Simulation summary

[r²SCAN] Ta5Ge [Cmmm]: mean Bader charge (Ta) = 0.22 e, mean Bader charge (Ge) = -1.09 e
[r²SCAN] PtInF7 [P21/c]: mean Bader charge (Pt) = 2.10 e, mean Bader charge (In) = 2.29 e, mean Bader charge (F) = -0.63 e
[r2SCAN+rVV10] ZrW2O8 [P-3m1]: mean Bader charge (Zr) = 2.81 e, mean Bader charge (W) = 2.99 e, mean Bader charge (O) = -1.10 e
[r2SCAN+rVV10] PuTeO5 [Pbcm]: mean Bader charge (Pu) = 2.78 e, mean Bader charge (Te) = 2.49 e, mean Bader charge (O) = -1.05 e